Compound	Symmetry	System	Method	Heat of solution of Re [eV]	Heat of solution of Re at saturation [eV]	Change of volume by one atom of Re [Å³]
orthorhombic ScHf3N	No. 31	dilute solid solution of rhenium	r2SCAN meta-GGA	0.96	1.84	-10.1
orthorhombic Zr4N	No. 64	dilute solid solution of rhenium	r2SCAN meta-GGA	1.49	2.20	-10.3